DFT results

We ran r2SCAN+rVV10 on CoZr6Br15 (Im-3m) and found that its energy offset between the first and second valence bands is 0.00 eV.
When NaTl3Ce2S6 (C2/m) is calculated with r2SCAN+rVV10, the energy offset between the first and second valence bands is 0.37 eV.
We ran r2SCAN on Ba2BiAlO6 (R-3m) and found that its energy offset between the first and second valence bands is 0.08 eV.
When C7H12Cl6N6O6 (C2) is calculated with r2SCAN+rVV10, the energy offset between the first and second valence bands is 0.30 eV.
We ran r2SCAN on Pb7V4O8F18 (P21/c) and found that its energy offset between the first and second valence bands is 0.00 eV.
When K5NaCl6 (C2/m) is calculated with r2SCAN+rVV10, the energy offset between the first and second valence bands is 0.00 eV.
We ran r2SCAN+rVV10 on C14H12N2O3 (P-1) and found that its energy offset between the first and second valence bands is 0.01 eV.
We ran r2SCAN on alpha-dimagnesium diphosphate and found that its energy offset between the first and second valence bands is 0.03 eV.
When Cu2TeI4 (I4/m) is calculated with r2SCAN+rVV10, the energy offset between the first and second valence bands is 0.05 eV.
When LiTlZrSe3 (P21/m) is calculated with r2SCAN+rVV10, the energy offset between the first and second valence bands is 0.27 eV.
We ran r2SCAN+rVV10 on Cu2CrS4 (I-42m) and found that its energy offset between the first and second valence bands is 0.06 eV.
When RbBaCl3 (R3c) is calculated with r2SCAN+rVV10, the energy offset between the first and second valence bands is 0.00 eV.
When barium tellurite (BaTeO3) (Pnma) is calculated with r2SCAN, the energy offset between the first and second valence bands is 0.00 eV.
We ran r2SCAN on Ag5AuF4 (Cm) and found that its energy offset between the first and second valence bands is 0.28 eV.
We ran r2SCAN+rVV10 on Sr2CaP2 (Ibam) and found that its energy offset between the first and second valence bands is 0.11 eV.
When orthorhombic Tb2TiO5 is calculated with r2SCAN, the energy offset between the first and second valence bands is 0.00 eV.
We ran r2SCAN+rVV10 on La4SeS5 (Immm) and found that its energy offset between the first and second valence bands is 0.01 eV.
When wolframite-type indium orthovanadate (P2/c) is calculated with r2SCAN, the energy offset between the first and second valence bands is 0.29 eV.
When AcSeI (P4/nmm) is calculated with r2SCAN+rVV10, the energy offset between the first and second valence bands is 0.00 eV.
We ran r2SCAN on La3Y13O24 (P1) and found that its energy offset between the first and second valence bands is 0.01 eV.
We ran r2SCAN+rVV10 on CuInTeS (I212121) and found that its energy offset between the first and second valence bands is 0.01 eV.
When Mg3N2 (P63/mmc) is calculated with r2SCAN, the energy offset between the first and second valence bands is 0.00 eV.
When C5H10N3O4P (P-1) is calculated with r2SCAN+rVV10, the energy offset between the first and second valence bands is 0.18 eV.
When KLiHgTe2 (I-4m2) is calculated with r2SCAN+rVV10, the energy offset between the first and second valence bands is 0.00 eV.
We ran r2SCAN+rVV10 on La4N2Se3 (C2/c) and found that its energy offset between the first and second valence bands is 0.01 eV.
When LiRhSe2 (P-3m1) is calculated with r2SCAN, the energy offset between the first and second valence bands is 0.42 eV.
We ran r2SCAN on MgTeO4 (P2/c) and found that its energy offset between the first and second valence bands is 0.13 eV.
We ran r2SCAN on Ca2CeF8 (C2/m) and found that its energy offset between the first and second valence bands is 0.00 eV.
We ran r2SCAN on Ba3Tb2O5Cl2 (I4/mmm) and found that its energy offset between the first and second valence bands is 0.00 eV.
When BaSrTe2 (R-3m) is calculated with r2SCAN+rVV10, the energy offset between the first and second valence bands is 0.00 eV.
When CsAg2Sc3Se6 (C2/m) is calculated with r2SCAN+rVV10, the energy offset between the first and second valence bands is 0.01 eV.
We ran r2SCAN+rVV10 on Cs2SnBr2F4 (I4/mmm) and found that its energy offset between the first and second valence bands is 0.00 eV.